Simulation summary

| crystal | symmetry | method | remark | result |
|---|---|---|---|---|
| ordered Mg0.125Cd0.875S | P3m1 | DFT (PBEsol) | - | lowest Γ-point phonon frequency excluding acoustic modes (imaginary reported as negative) 40.12 cm^-1; average high-frequency dielectric constant 5.883; isotropic average of the lattice thermal conductivity tensor at room temperature 8.280 W/(m·K); lattice contribution to the thermal conductivity normal to the c axis at room temperature 8.101 W/(m·K); lattice thermal conductivity in the c direction at room temperature 8.639 W/(m·K); mean phonon thermal conductivity κph at room temperature, excluding phonon-isotope scattering 8.513 W/(m·K) |
| FeIrCu2 | P4mm | r2SCAN+rVV10 | not the ground state | atomic volume 12.3 Å^3/atom |